DFT results

With LAK on r2SCAN geometries, we obtain for a Ga atom (neighbours O at 1.80, 1.82 and 1.90 Å; nearest metal Ga at 2.95 Å; 1.76 Å from the defect) with the most spin in its sphere at an O vacancy (charge +1; the missing O was bonded to 2 Ga and 1 Zn; nearest metals Ga at 1.8 Å, Ga at 1.8 Å, Zn at 2.2 Å, Ga at 3.2 Å and In at 3.4 Å) in a-InGaZnO<sub>4</sub> at a low density of 5.24 g/cm³ (remark: not checked against measurements; a learned potential made the glass; the isotropic part lacks core polarization; this form is never the stable one in HSE06) a Fermi contact term of the ⁶⁹Ga nucleus of 842 MHz, a smallest-magnitude principal value of the ⁶⁹Ga hyperfine tensor of 789 MHz, a ⁶⁹Ga hyperfine principal value (intermediate in magnitude) of 794 MHz and a principal ⁶⁹Ga hyperfine coupling constant of largest magnitude of 943 MHz.

Calculations on a Ga atom (neighbours O at 1.82, 1.85, 1.93 and 2.12 Å; nearest metal Ga at 2.78 Å; 1.74 Å from the defect) with the most spin in its sphere at an O vacancy (charge +1; the missing O was bonded to 2 Ga and 1 Zn; nearest metals Ga at 1.6 Å, Ga at 1.7 Å, Zn at 2.2 Å, Ga at 2.9 Å and Ga at 3.2 Å) in amorphous Ga-Zn oxide (Ga:Zn = 5:1) with DFT (r2SCAN) (remark: not checked against measurements; a learned potential made the glass; this method's Ga and In couplings were 30 to 70% too small in two measured radicals; the isotropic part lacks core polarization; this form is never the stable one in HSE06) yield a Fermi contact term of the ⁶⁹Ga nucleus of 1237 MHz, a smallest-magnitude principal value of the ⁶⁹Ga hyperfine tensor of 1194 MHz, a ⁶⁹Ga hyperfine principal value (intermediate in magnitude) of 1198 MHz and a principal ⁶⁹Ga hyperfine coupling constant of largest magnitude of 1318 MHz.

Calculations on a Ga atom (neighbours O at 1.85, 1.88, 1.91, 1.95 and 2.03 Å; nearest metal Ga at 2.85 Å; 5.25 Å from the defect) at an O vacancy holding one H (charge 0; as H on metal; the missing O was bonded to 3 Ga; nearest metals Ga at 1.8 Å, Ga at 2.2 Å, Ga at 2.2 Å, Ga at 3.0 Å and Ga at 3.2 Å) in amorphous Ga2O3 with DFT (r2SCAN) (remark: not checked against measurements; a learned potential made the glass; this method's Ga and In couplings were 30 to 70% too small in two measured radicals; the isotropic part lacks core polarization; this form is never the stable one in HSE06) yield a Fermi contact term of the ⁶⁹Ga nucleus of 62.2 MHz, a smallest-magnitude principal value of the ⁶⁹Ga hyperfine tensor of 60.2 MHz, a ⁶⁹Ga hyperfine principal value (intermediate in magnitude) of 60.3 MHz and a principal ⁶⁹Ga hyperfine coupling constant of largest magnitude of 65.9 MHz.

Calculations on a Ga atom (neighbours O at 1.91, 1.92, 1.95, 2.02 and 2.06 Å; nearest metal Ga at 2.96 Å; 5.12 Å from the defect) at an O vacancy (charge +1; the missing O was bonded to 4 Ga; nearest metals Ga at 1.9 Å, Ga at 2.2 Å, Ga at 2.3 Å, Ga at 2.4 Å and Ga at 3.5 Å) in a-InGaO (In:Ga = 1:5) with HSE06 on r2SCAN geometries (remark: not checked against measurements; a learned potential made the glass; it may ionize in a larger cell; this method's Ga and In couplings were 30 to 70% too small in two measured radicals; the isotropic part lacks core polarization; this form is never the stable one in HSE06) yield a Fermi contact term of the ⁶⁹Ga nucleus of 121 MHz, a smallest-magnitude principal value of the ⁶⁹Ga hyperfine tensor of 118 MHz, a ⁶⁹Ga hyperfine principal value (intermediate in magnitude) of 119 MHz and a principal ⁶⁹Ga hyperfine coupling constant of largest magnitude of 126 MHz.

With HSE06 on r2SCAN geometries, we obtain for a Ga atom (neighbours O at 1.82, 1.84, 1.84 and 1.88 Å; nearest metal Zn at 3.01 Å; 4.8 Å from the defect) at an O vacancy (charge +1; the missing O was bonded to 2 Ga and 1 Zn; nearest metals Ga at 1.8 Å, Zn at 2.2 Å, Ga at 2.9 Å, Zn at 2.9 Å and Ga at 3.2 Å) in a-GaZnO (Ga:Zn = 1:1) (remark: not checked against measurements; a learned potential made the glass; this method's Ga and In couplings were 30 to 70% too small in two measured radicals; the isotropic part lacks core polarization; this form is never the stable one in HSE06) a Fermi contact term of the ⁶⁹Ga nucleus of 46.0 MHz, a smallest-magnitude principal value of the ⁶⁹Ga hyperfine tensor of 43.1 MHz, a ⁶⁹Ga hyperfine principal value (intermediate in magnitude) of 43.6 MHz and a principal ⁶⁹Ga hyperfine coupling constant of largest magnitude of 51.2 MHz.

With HSE06 on r2SCAN geometries, we obtain for a Ga atom (neighbours O at 1.80, 1.81, 1.84 and 1.93 Å; nearest metal Zn at 3.07 Å; 4.36 Å from the defect) at an O vacancy (charge +1; the missing O was bonded to 2 Ga and 1 Zn; nearest metals Ga at 1.7 Å, Ga at 2.2 Å, Ga at 3.1 Å, Zn at 3.3 Å and Zn at 3.4 Å) in amorphous 1:1:2 indium-gallium-zinc oxide (remark: not checked against measurements; a learned potential made the glass; this method's Ga and In couplings were 30 to 70% too small in two measured radicals; the isotropic part lacks core polarization; this form is never the stable one in HSE06) a Fermi contact term of the ⁶⁹Ga nucleus of 89.0 MHz, a smallest-magnitude principal value of the ⁶⁹Ga hyperfine tensor of 85.0 MHz, a ⁶⁹Ga hyperfine principal value (intermediate in magnitude) of 85.0 MHz and a principal ⁶⁹Ga hyperfine coupling constant of largest magnitude of 97.0 MHz.